Simulation summary

Within r2SCAN ΔSCF on r2SCAN+rVV10 geometries, a surface Si atom (bonded to 3 Si, and to B of the adsorbate; 0.2 Å below the adsorbate-free surface's top heavy atom) beside intact adsorbed BCl3 on clean Si(100)-p(2×2) with buckled dimers (adsorbed at a surface density of 0.85 × 10¹⁴ per cm²) (remark: its lab check passed, but had no case like this; at best metastable, as a reacted form is lower) is found to have a BE(Si 2p3/2) relative to E_vac of the surface prior to adsorption (single-line experimental calibration) of 103.98 eV, a binding energy offset of the silicon 2p3/2 photoemission peak from the substrate's own peak of -0.26 eV, a Si 2p3/2 XPS shift due to initial-state effects, measured from the substrate's own peak of -0.38 eV and a core-hole screening contribution to the Si 2p3/2 BE shift relative to the substrate signal of 0.12 eV.
Within r2SCAN ΔSCF on r2SCAN+rVV10 geometries, a surface Si atom (bonded to 4 O, and to N of the adsorbate; 1.4 Å below the adsorbate-free surface's top heavy atom) beside intact adsorbed Hf(NEtMe)4 on OH-terminated amorphous SiO2 (4.1 OH nm⁻²) (adsorbed at a surface density of 0.69 × 10¹⁴ per cm²) (remark: its lab check passed, but had no case like this; one small patch, and a learned potential made the glass; the surface is metastable, as it has a lower form; at best metastable, as a reacted form is lower) is found to have a BE(Si 2p3/2) relative to E_vac of the surface prior to adsorption (single-line experimental calibration) of 108.55 eV, a binding energy offset of the silicon 2p3/2 photoemission peak from the substrate's own peak of -0.31 eV, a Si 2p3/2 XPS shift due to initial-state effects, measured from the substrate's own peak of 0.14 eV and a core-hole screening contribution to the Si 2p3/2 BE shift relative to the substrate signal of -0.45 eV.
A surface Si atom (bonded to 4 Ni and Si, and to Ga of the adsorbate; 0.2 Å above the adsorbate-free surface's top heavy atom; one of 2 alike) beside reacted GaCl3 (split into Cl2Ga (on Ni and Si) and Cl (on Si)) on bare, unpassivated NiSi(010) (space group No. 62, Pnma setting, b shortest) (adsorbed at a surface density of 0.89 × 10¹⁴ per cm²) was studied in PBEsol ΔSCF on r2SCAN+rVV10 geometries (remark: its lab check passed, but had no case like this; the thin slab distorts; the surface is metastable, as it has a lower form; other products may be lower), where its Si 2p3/2 core-level binding energy (CLBE, Fermi-level reference, aligned to one measured peak) equals 99.16 eV and its binding energy offset of the silicon 2p3/2 photoemission peak from the substrate's own peak equals -0.60 eV.
Within r2SCAN ΔSCF on r2SCAN+rVV10 geometries, a surface Si atom (bonded to 4 Co and 2 Si, and to C of the adsorbate; 1.0 Å below the adsorbate-free surface's top heavy atom) beside reacted CF (split into C (on Si) and F (on Si)) on (111)-oriented CoSi2 with a bare surface ending in the atomic planes Si, Co, Si (adsorbed at a surface density of 0.91 × 10¹⁴ per cm²) (remark: its lab check passed, but had no case like this; other products may be lower) is found to have a Si 2p3/2 core-level binding energy (CLBE, Fermi-level reference, aligned to one measured peak) of 99.70 eV, a binding energy offset of the silicon 2p3/2 photoemission peak from the substrate's own peak of 0.31 eV, a Si 2p3/2 XPS shift due to initial-state effects, measured from the substrate's own peak of 0.28 eV and a core-hole screening contribution to the Si 2p3/2 BE shift relative to the substrate signal of 0.03 eV.
A surface Si atom (bonded to 4 N, and to N of the adsorbate; 1.7 Å below the adsorbate-free surface's top heavy atom) beside intact adsorbed pyridine on amorphous Si3N4 with areal densities of 4.3 × 10¹⁴ NH2/cm² and 4.3 × 10¹⁴ NH/cm² (adsorbed at a surface density of 0.86 × 10¹⁴ per cm²) was studied in r2SCAN ΔSCF on r2SCAN+rVV10 geometries (remark: its lab check passed, but had no case like this; one small patch, and a learned potential made the glass; the surface is metastable, as it has a lower form), where its BE(Si 2p3/2) relative to E_vac of the surface prior to adsorption (single-line experimental calibration) equals 105.42 eV, its binding energy offset of the silicon 2p3/2 photoemission peak from the substrate's own peak equals 0.18 eV, its Si 2p3/2 XPS shift due to initial-state effects, measured from the substrate's own peak equals 0.24 eV and its core-hole screening contribution to the Si 2p3/2 BE shift relative to the substrate signal equals -0.06 eV.
Within RPBE ΔSCF on r2SCAN+rVV10 geometries, a surface Si atom (bonded to Si and 4 Ti, and to Si of the adsorbate; 0.2 Å above the adsorbate-free surface's top heavy atom) beside reacted SiMe3Cl (split into C3H9Si (on Si and Ti) and Cl (on Ti)) on TiSi2(001) (Strukturbericht C54, clean surface) (adsorbed at a surface density of 0.64 × 10¹⁴ per cm²) (remark: its lab check passed, but had no case like this; the thin slab distorts; the surface is metastable, as it has a lower form; other products may be lower) is found to have a Si 2p3/2 core-level binding energy (CLBE, Fermi-level reference, aligned to one measured peak) of 99.25 eV and a binding energy offset of the silicon 2p3/2 photoemission peak from the substrate's own peak of 0.17 eV.